DFT results

r²SCAN predicts that LaNi2 (space group I4_1/amd, no. 141) has an electrons per atom (filled shells, La 5d) of 2.3, a band centre from the Fermi level (filled shells, La 5d) of -2.41 eV, an electrons per atom (filled shells, La 4f) of 0.2, a band centre from the Fermi level (filled shells, La 4f) of -1.72 eV, an electrons per atom (filled shells, Ni 3d) of 8.9 and a band centre from the Fermi level (filled shells, Ni 3d) of -1.81 eV.
r²SCAN predicts that YNiSn (space group P-62m, no. 189) has a permittivity at 633 nm (ε1) of -2.0 and a permittivity at 633 nm (ε2) of 22.